Simulation summary

* (100) surface of β-ZrF<sub>4</sub>, ligand transfer F* + AlCl3 → Cl* + AlFCl2, which hands Cl to a top Zr atom (originally bonded to 6 F), 1.54 nm² cell: r2SCAN+rVV10 Cl-Zr separation at the saddle point (bond formed in the reaction) 2.42 Å, Al-F separation at the saddle point (bond formed in the reaction) 1.77 Å, interatomic Al-Cl distance in the activated complex (bond cleaved by the reaction) 2.92 Å, interatomic F-Zr distance in the activated complex (bond cleaved by the reaction) 2.17 Å, lower bound on the magnitude of the transition-state imaginary frequency 76 cm^-1